C dangling bond on a top-layer C_Si antisite back-bonded to three C atoms near the polar-face SiO₂/4H-SiC interface (model 4), 0.9 Å into the 4H-SiC from interface 1, the Si face, (0001), of 4H-SiC against SiO2, total charge 0, reaction: C• + H2O → C-OH + H by LC-ωPBE (remark: one path at one site in one model; not checked against measurements) -> ETS − EIS 2.55 eV, barrier height for the reverse reaction 1.15 eV, reaction energy 1.40 eV